Simulation summary

Formula; Case; Theory; Remark; Mean F-Si ICOHP for added F bonded to 1 Si [eV]; ICOBI_avg (F–Si) for added F with 1 F–Si bonds
β-Si3N4(0001) (6.0 OH nm⁻², 6.0 NH nm⁻²) covered with 0.7 nm⁻² of adsorbed HF; 1.50 nm² slab cell; r2SCAN+rVV10; "from a provisional projection; the starting surface has a lower form"; -8.75; 0.64
(010) surface of NiSi (indexed in Pnma with b as the shortest axis), initially clean, following adsorption of 21.3 fluorine atoms per nm²; 1.13 nm² slab cell; r2SCAN+rVV10; "a rebuilt layer, which a real surface needn't reach; from a provisional projection; the starting surface has a lower form"; -8.71; 0.66